First-principles data

Formula  Space group  Theory  Result
Ba1 F10 Zr2  C2/c, monoclinic  DFT-HSE06  calculated least direct gap 8.30 eV
Se2 Te1 Zn3  Imm2, orthorhombic  DFT-HSE06  calculated least direct gap 2.12 eV; calculated band gap with spin-orbit coupling 1.97 eV
Ca(SCN)2  C2/c  DFT-HSE06  calculated least direct gap 4.73 eV
Li1 Mg3 O5 V1  Cm, monoclinic  r2SCAN+U  calculated least direct gap 1.58 eV
Li4 O10 V5  P-1, triclinic  r2SCAN+U  calculated least direct gap 0.59 eV
In5 P3 Te3  Cm, monoclinic  DFT-HSE06  calculated least direct gap 0.35 eV; calculated band gap with spin-orbit coupling 0.33 eV
Al1 La1 S3  Pnma, orthorhombic  DFT-HSE06  calculated least direct gap 1.44 eV; calculated band gap with spin-orbit coupling 1.43 eV
In1 Rb1 Te1  Cmcm, orthorhombic  DFT-HSE06  calculated least direct gap 0.25 eV